First-principles data

compound, space group, case, functional, remark, isotropic ³¹P hyperfine coupling constant [MHz], axial hyperfine parameter b of phosphorus-31 (with A∥ = a + 2b) [MHz]
zinc-blende GaP, F-43m, "vacancy of Ga next to a vacancy of P, charge +1, spin 1/2, about Cs symmetry, nucleus: P with 3 Ga at 2.35 Å, with the most spin", r2SCAN on HSE06 geometries, the isotropic part lacks core polarization, 506, 181